Simulation summary

Formula	Space group	Case	Functional	Remark	Result
Pt3V2Zn	P4/mmm, No. 123	-	MACE-MPA-0 (machine-learned potential)	-	arithmetic mean of the Voigt and Reuss shear moduli 96.37 GPa; VRH Young's modulus 250.6 GPa; elastic modulus C11 385.9 GPa; elastic modulus C12 106.0 GPa; elastic modulus C13 152.7 GPa; elastic modulus C33 289.6 GPa
MgPb2SnSe4	P-1	Cl substituting for Se (next to 1 Mg, 3 Pb and 2 Sn), 1 in 16	HSE06	doubtful: it includes the strain energy of another functional's geometry	ΔE_sub 0.19 eV
CS4Se3Y8	R-3m, No. 166	neutral yttrium-site vacancy (VY) (next to 3 S and 3 Se), periodic cell with 32 atoms	HSE12s	-	density of electronic states g(E) within roughly 0.4 eV on either side of the Fermi level 0.301 states/eV per atom
PdSb5Ti10	C2, No. 5	neutral antimony-site vacancy (VSb) (next to 10 Ti), relative to the pure elements, supercell of 32 atoms	PBEsol	-	formation enthalpy 4.25 eV